Calculations on the gas-phase silylation reaction Pt(CH₃)₂(CO)₂ + SiH₄ → Pt(SiH₃)(CH₃)(CO)₂ + CH₄ with ωB97X-D3(BJ) yield a molar reaction entropy ΔrS at T = 298 K and p = 1 bar of -4.1 J/(mol K) and a zero-point energy correction to the reaction enthalpy of 5.2 kJ/mol.